Task: estimate the HSE06 hybrid DFT result for Y2Ga3ScN6 [C2].
Answer: average nearest-neighbor distance around Y (CN = 6) 2.342 Å and average nearest-neighbor distance around Ga (CN = 6) 2.214 Å

Task: estimate the r2SCAN meta-GGA result for an arsenic dopant on a phosphorus site in TaRhP [Pnma] (site fraction 1/8).
Answer: length of lattice vector a 6.340 Å, b-axis length 3.734 Å, lattice parameter c 7.216 Å, mean distance between the dopant and its 9 nearest neighbours 2.622 Å and relative variation of the volume per atom 1.229 %

Q: What does WC give for a nickel dopant on a zinc site in chalcopyrite-type ZnSiP2 (site fraction 1/8) (remark: doubtful: the moment doesn't fit the electron count, so bands are partly filled on this k-mesh)?
A: The total magnetic moment per cell is 1.333 μ_B and the largest local magnetic moment (spin contribution) is 0.578 μ_B.

Task: estimate the r2SCAN meta-GGA result for a neutral Si vacancy in Ge5Si2C [Cmm2] (32-atom cell).
Answer: density of states within about 0.4 eV of the Fermi energy 0.222 states/eV per atom

Q: What does r2SCAN meta-GGA give for a neutral Au vacancy in NaAuO2 [Cmcm] (48-atom cell)?
A: The average outward relaxation of the first-neighbor shell around the defect is 0.181 Å and the maximum host-atom displacement is 0.250 Å.

Q: What does SevenNet-l3i5 (machine-learned potential) give for Ga2Al6N6AsP [Cm]?
A: The longitudinal sound velocity vl (polycrystalline) is 7.000 km s⁻¹, the isotropic aggregate VS is 3.653 km s⁻¹ and the θD from elastic constants is 516.2 K.

Q: What does r²SCAN+rVV10 give for the (001) surface of CoPd2Ni5 [Immm] (7.5 Å film) (remark: doubtful: it includes the strain energy of another functional's geometry)?
A: The E_surf is 2.48 J m⁻².

Q: What does vdW-DF-cx give for a neutral missing zirconium atom in ScZrSi [P4/nmm] (24-atom cell, μi = μi(pure element)) (remark: doubtful: it includes the strain energy of another functional's geometry)?
A: The formation energy E_f is 2.04 eV.